{"formula": "SrAlSiH", "sg": "P3m1", "case": "(11-20) surface, 16.8 Å film", "xc": "DFT-HSE06", "film thickness t from the outermost nuclear positions [Å]": 17.04, "minimum atomic pair distance r_min [Å]": 1.656}
{"formula": "sodium metagallate (NaGaO2)", "case": "(010)-oriented film, around 7 angstroms thick, outermost sodium swapped out for copper", "xc": "HISS", "CBM depth below vacuum [eV]": 3.32}
{"formula": "triclinic copper(II) tungstate", "sg": "P-1, #2", "case": "Ta incorporated on the W sublattice, sublattice concentration 1/4", "xc": "DFT-r2SCAN", "remark": "not the ground state; doubtful: two programs disagree under PBEsol", "net spin magnetic moment per cell [Bohr magnetons]": 3.048}
{"formula": "ordered HfSi0.5Ge0.5", "sg": "P4/mmm, #123", "xc": "AM05", "transverse elastic wave velocity in the polycrystal [km s⁻¹]": 2.066, "Debye temperature from elastic constants [K]": 259.5}
{"formula": "Be8PO7", "sg": "Cm, #8", "case": "closely spaced impurity pair", "xc": "PET-OMat-S (machine-learned potential)", "pair interaction energy (negative = attractive) [eV]": -4.100}
{"formula": "IrSn2", "sg": "Fm-3m", "case": "(311) surface, 5.7 Å film", "xc": "WC", "WF [eV]": 4.51}
{"formula": "LiCl", "sg": "F-43m", "case": "(110) surface, 7.7 Å film", "xc": "DFT-r2SCAN", "surface energy σ [J m⁻²]": 0.27}
{"formula": "TiAlO3", "sg": "Pnma, #62", "xc": "SCAN", "remark": "doubtful: it includes the strain energy of another functional's geometry", "E_f [eV/atom]": -3.22}
{"formula": "Sn5S6", "sg": "C2/m, #12", "case": "(010)-oriented surface, thickness t = 16.9 Å", "xc": "DFT-r2SCAN", "ionization energy [eV]": 5.05}
{"formula": "Y3GeTe2", "sg": "Immm, #71", "case": "neutral Y monovacancy (site 2 of 2), 30-atom simulation cell", "xc": "DFT-PBEsol", "density of states N(E) averaged over approximately E_F ± 0.4 eV [states/eV per atom]": 0.264}
{"formula": "rhombohedral perovskite praseodymium orthoaluminate", "case": "(11-20)-oriented surface, thickness t = 5.3 Å", "xc": "DFT-PBEsol", "surface energy σ [J m⁻²]": 1.28}
{"formula": "SrLaCuS3", "sg": "Cmcm, #63", "xc": "DFT-PBEsol", "electron effective mass m* [m₀]": 0.83}